[r2SCAN] Sr3Zn (P4/mmm): average DOS within approximately ±0.2 eV of the Fermi level = 0.937 states/eV per atom, mean Fermi velocity ⟨vF⟩ = 3.548 10⁵ m/s